Computed values

* hydrazine bisborane (H10B2N2) [Pc]: r²SCAN+rVV10 shifted to the HSE06 gap direct absorption onset at α = 1 μm⁻¹ 7.81 eV, calculated onset–gap separation (E_onset − E_gap) 0.31 eV, direct absorption onset at α = 10 μm⁻¹ 7.99 eV, α at 589 nm (direct transitions only) 0.00 per μm, ideal solar cell efficiency for a 0.5 μm thick absorber with direct absorption only 0.0 %
* tavorite-type iron fluorosulfate [P-1]: r²SCAN+U shifted to the HSE06 gap direct absorption onset at α = 1 μm⁻¹ 3.84 eV, calculated onset–gap separation (E_onset − E_gap) 0.05 eV, direct absorption onset at α = 10 μm⁻¹ 3.96 eV, α at 589 nm (direct transitions only) 0.00 per μm, ideal solar cell efficiency for a 0.5 μm thick absorber with direct absorption only 0.2 %
* C8H10N8O2 [P21/c]: r²SCAN+rVV10 shifted to the HSE06 gap direct absorption onset at α = 1 μm⁻¹ 3.87 eV, calculated onset–gap separation (E_onset − E_gap) 0.00 eV, direct absorption onset at α = 10 μm⁻¹ 3.91 eV, α at 589 nm (direct transitions only) 0.00 per μm, ideal solar cell efficiency for a 0.5 μm thick absorber with direct absorption only 0.1 %
* PtH2Br4 [P-1]: r²SCAN+rVV10 shifted to the HSE06 gap direct absorption onset at α = 1 μm⁻¹ 3.22 eV, calculated onset–gap separation (E_onset − E_gap) 0.46 eV, direct absorption onset at α = 10 μm⁻¹ 4.53 eV, α at 589 nm (direct transitions only) 0.00 per μm, ideal solar cell efficiency for a 0.5 μm thick absorber with direct absorption only 2.9 %
* palladium selenite (PdSeO3) [P21/m]: r²SCAN+rVV10 shifted to the HSE06 gap direct absorption onset at α = 1 μm⁻¹ 3.37 eV, calculated onset–gap separation (E_onset − E_gap) 0.52 eV, direct absorption onset at α = 10 μm⁻¹ 3.58 eV, α at 589 nm (direct transitions only) 0.00 per μm, ideal solar cell efficiency for a 0.5 μm thick absorber with direct absorption only 1.7 %
* β-B2O3 [Cmc21]: r²SCAN shifted to the HSE06 gap direct absorption onset at α = 1 μm⁻¹ 10.92 eV, calculated onset–gap separation (E_onset − E_gap) 0.29 eV, direct absorption onset at α = 10 μm⁻¹ 11.25 eV, α at 589 nm (direct transitions only) 0.00 per μm, ideal solar cell efficiency for a 0.5 μm thick absorber with direct absorption only 0.0 %
* C11H12N2O3S [P-1]: r²SCAN+rVV10 shifted to the HSE06 gap direct absorption onset at α = 1 μm⁻¹ 3.99 eV, calculated onset–gap separation (E_onset − E_gap) 0.03 eV, direct absorption onset at α = 10 μm⁻¹ 4.33 eV, α at 589 nm (direct transitions only) 0.00 per μm, ideal solar cell efficiency for a 0.5 μm thick absorber with direct absorption only 0.0 %
* TlBiMnCl6 [P-31c]: r²SCAN+U+rVV10 shifted to the HSE06 gap direct absorption onset at α = 1 μm⁻¹ 4.37 eV, calculated onset–gap separation (E_onset − E_gap) 0.06 eV, direct absorption onset at α = 10 μm⁻¹ 4.56 eV, α at 589 nm (direct transitions only) 0.00 per μm, ideal solar cell efficiency for a 0.5 μm thick absorber with direct absorption only 0.0 %
* SrNi2F6 [P-31m]: r²SCAN+U shifted to the HSE06 gap direct absorption onset at α = 1 μm⁻¹ 6.44 eV, calculated onset–gap separation (E_onset − E_gap) 0.11 eV, direct absorption onset at α = 10 μm⁻¹ 8.31 eV, α at 589 nm (direct transitions only) 0.00 per μm, ideal solar cell efficiency for a 0.5 μm thick absorber with direct absorption only 0.0 %
* CdS2O3·2H2O [P21/c]: r²SCAN+rVV10 shifted to the HSE06 gap direct absorption onset at α = 1 μm⁻¹ 4.99 eV, calculated onset–gap separation (E_onset − E_gap) 0.17 eV, direct absorption onset at α = 10 μm⁻¹ 5.55 eV, α at 589 nm (direct transitions only) 0.00 per μm, ideal solar cell efficiency for a 0.5 μm thick absorber with direct absorption only 0.0 %
* PtS2O6F2 [P-3]: r²SCAN+rVV10 shifted to the HSE06 gap direct absorption onset at α = 1 μm⁻¹ 4.27 eV, calculated onset–gap separation (E_onset − E_gap) 0.91 eV, direct absorption onset at α = 10 μm⁻¹ 4.55 eV, α at 589 nm (direct transitions only) 0.00 per μm, ideal solar cell efficiency for a 0.5 μm thick absorber with direct absorption only 0.0 %
* Li2MnHfO4 [I-4m2]: r²SCAN+U shifted to the HSE06 gap direct absorption onset at α = 1 μm⁻¹ 4.35 eV, calculated onset–gap separation (E_onset − E_gap) 0.90 eV, direct absorption onset at α = 10 μm⁻¹ 4.78 eV, α at 589 nm (direct transitions only) 0.00 per μm, ideal solar cell efficiency for a 0.5 μm thick absorber with direct absorption only 0.0 %
* BaCa2F6 [C2/m]: r²SCAN shifted to the HSE06 gap direct absorption onset at α = 1 μm⁻¹ 8.49 eV, calculated onset–gap separation (E_onset − E_gap) 0.16 eV, direct absorption onset at α = 10 μm⁻¹ 9.60 eV, α at 589 nm (direct transitions only) 0.00 per μm, ideal solar cell efficiency for a 0.5 μm thick absorber with direct absorption only 0.0 %
* Ag2Pb3Br8 [C2/m]: r²SCAN shifted to the HSE06 gap + spin-orbit coupling direct absorption onset at α = 1 μm⁻¹ 3.07 eV, calculated onset–gap separation (E_onset − E_gap) 0.12 eV, direct absorption onset at α = 10 μm⁻¹ 3.40 eV, α at 589 nm (direct transitions only) 0.00 per μm, ideal solar cell efficiency for a 0.5 μm thick absorber with direct absorption only 3.8 %
* Fr2AsBr5 [I4mm]: r²SCAN+rVV10 shifted to the HSE06 gap direct absorption onset at α = 1 μm⁻¹ 3.60 eV, calculated onset–gap separation (E_onset − E_gap) 0.24 eV, direct absorption onset at α = 10 μm⁻¹ 3.64 eV, α at 589 nm (direct transitions only) 0.00 per μm, ideal solar cell efficiency for a 0.5 μm thick absorber with direct absorption only 0.8 %
* C8H16CoO12 [P-1]: r²SCAN+U+rVV10 shifted to the HSE06 gap direct absorption onset at α = 1 μm⁻¹ 2.92 eV, calculated onset–gap separation (E_onset − E_gap) 0.06 eV, direct absorption onset at α = 10 μm⁻¹ 3.28 eV, α at 589 nm (direct transitions only) 0.00 per μm, ideal solar cell efficiency for a 0.5 μm thick absorber with direct absorption only 5.1 %
* AcGeSbO6 [P-31c]: r²SCAN shifted to the HSE06 gap direct absorption onset at α = 1 μm⁻¹ 5.77 eV, calculated onset–gap separation (E_onset − E_gap) 0.60 eV, direct absorption onset at α = 10 μm⁻¹ 6.16 eV, α at 589 nm (direct transitions only) 0.00 per μm, ideal solar cell efficiency for a 0.5 μm thick absorber with direct absorption only 0.0 %
* NaLiUF6 [P42nm]: r²SCAN+U shifted to the HSE06 gap direct absorption onset at α = 1 μm⁻¹ 6.15 eV, calculated onset–gap separation (E_onset − E_gap) 2.49 eV, direct absorption onset at α = 10 μm⁻¹ 6.72 eV, α at 589 nm (direct transitions only) 0.00 per μm, ideal solar cell efficiency for a 0.5 μm thick absorber with direct absorption only 0.1 %
* Fr2UF7 [C2/c]: r²SCAN+U shifted to the HSE06 gap direct absorption onset at α = 1 μm⁻¹ 5.23 eV, calculated onset–gap separation (E_onset − E_gap) 1.75 eV, direct absorption onset at α = 10 μm⁻¹ 5.80 eV, α at 589 nm (direct transitions only) 0.00 per μm, ideal solar cell efficiency for a 0.5 μm thick absorber with direct absorption only 0.1 %
* Rb4Mg3F10 [I4/mmm]: r²SCAN shifted to the HSE06 gap direct absorption onset at α = 1 μm⁻¹ 9.05 eV, calculated onset–gap separation (E_onset − E_gap) 0.15 eV, direct absorption onset at α = 10 μm⁻¹ 10.26 eV, α at 589 nm (direct transitions only) 0.00 per μm, ideal solar cell efficiency for a 0.5 μm thick absorber with direct absorption only 0.0 %
* Tl2ReBr2Cl4 [I4/mmm]: r²SCAN+rVV10 shifted to the HSE06 gap direct absorption onset at α = 1 μm⁻¹ 2.92 eV, calculated onset–gap separation (E_onset − E_gap) 0.23 eV, direct absorption onset at α = 10 μm⁻¹ 2.99 eV, α at 589 nm (direct transitions only) 0.00 per μm, ideal solar cell efficiency for a 0.5 μm thick absorber with direct absorption only 3.5 %
* CsZnI3 [Cmc21]: r²SCAN+rVV10 shifted to the HSE06 gap direct absorption onset at α = 1 μm⁻¹ 4.14 eV, calculated onset–gap separation (E_onset − E_gap) 0.06 eV, direct absorption onset at α = 10 μm⁻¹ 4.49 eV, α at 589 nm (direct transitions only) 0.00 per μm, ideal solar cell efficiency for a 0.5 μm thick absorber with direct absorption only 0.0 %
* CsIr(SO4)2 [C2/m]: r²SCAN shifted to the HSE06 gap direct absorption onset at α = 1 μm⁻¹ 4.17 eV, calculated onset–gap separation (E_onset − E_gap) 0.51 eV, direct absorption onset at α = 10 μm⁻¹ 6.13 eV, α at 589 nm (direct transitions only) 0.00 per μm, ideal solar cell efficiency for a 0.5 μm thick absorber with direct absorption only 0.0 %
* La3GdO4Cl4 [Pmm2]: r²SCAN shifted to the HSE06 gap direct absorption onset at α = 1 μm⁻¹ 5.93 eV, calculated onset–gap separation (E_onset − E_gap) 0.18 eV, direct absorption onset at α = 10 μm⁻¹ 6.82 eV, α at 589 nm (direct transitions only) 0.00 per μm, ideal solar cell efficiency for a 0.5 μm thick absorber with direct absorption only 0.0 %